Calculated properties

formula & symmetry & case & method & remark & result \\
\hline
Al$_6$CuRu$_3$ & Amm2 & - & r2SCAN & - & density of states within about 0.2 eV of the Fermi energy 0.330 states/eV per atom \\
NiScMg & Cmcm & - & r2SCAN & - & density of states within about 0.2 eV of the Fermi energy 0.610 states/eV per atom \\
Nb2TiVO8 & Imm2 & (010) surface, 10.0 Å film & r2SCAN & doubtful: a label or description may not fit the structure that was computed & density of states within about 0.2 eV of the Fermi energy 0.165 states/eV per atom; electron spin polarization in an energy window around E$_F$ 82.76 %; largest on-site spin moment 1.899 μ_B \\
AgIrZrSc(110) surface & F-43m & 4.7 Å thick layer & optB88-vdW & - & density of states within about 0.2 eV of the Fermi energy 1.008 states/eV per atom \\
NbGe(001) surface & P2$_1$3 & 12.7 Å thick layer & OFR2 & - & density of states within about 0.2 eV of the Fermi energy 0.510 states/eV per atom \\
Mo$_2$V(010) surface & Cmcm & 19.5 Å thick layer & r2SCAN & doubtful: the k-mesh, or the interpolation on it, may be too coarse & density of states within about 0.2 eV of the Fermi energy 0.626 states/eV per atom \\
Y5SiSe4 & I4/m & (100) surface, 13.6 Å film & HSE06 & doubtful & density of states within about 0.2 eV of the Fermi energy 0.419 states/eV per atom \\
Ge$_2$Si$_7$C(11-20) surface & R3m & 5.6 Å thick layer & PBEsol & - & density of states within about 0.2 eV of the Fermi energy 0.326 states/eV per atom \\
BiInS$_2$ & - & slab cut parallel to the (100) plane, roughly 12 angstroms thick, using the ordered phase's crystallographic axes, outermost sulfur atoms replaced by oxygen & HSE06 & - & density of states within about 0.2 eV of the Fermi energy 0.113 states/eV per atom \\
Y$_2$Fe$_2$CSn$_2$(010) surface & C2/m & 4.1 Å thick layer & r2SCAN & - & density of states within about 0.2 eV of the Fermi energy 0.647 states/eV per atom \\
Ga$_3$NiIr$_2$Ti$_3$ & P-62m & - & r2SCAN & - & density of states within about 0.2 eV of the Fermi energy 0.224 states/eV per atom \\
BaY4In5 & P4/mmm & (101) surface, 11.1 Å film & PBEsol & doubtful & density of states within about 0.2 eV of the Fermi energy 0.892 states/eV per atom \\